DFT results

- La4Y2O9 in C2/m, no. 12, -2.25% (100) biaxial strain, out-of-plane dimension fixed: PBEsol mh* (harmonic average over directions) 1.456 m₀, elastic strain energy 16.60 meV atom⁻¹, avg. in-plane stress (+ = tension) -8.223 GPa
- HfZrC2O8 in I-4m2, no. 119, at 3 gigapascals: PBE (remark: doubtful: the k-points may have missed a band edge, or a crossing of bands) mh* (harmonic average over directions) 2.117 m₀
- α-rhodium(III) oxide, biaxially strained by +1.5% in the (10-10) plane: PBEsol mh* (harmonic average over directions) 2.300 m₀, avg. in-plane stress (+ = tension) 4.541 GPa
- Na4SnO3 in Cc, no. 9: PBEsol mh* (harmonic average over directions) 1.891 m₀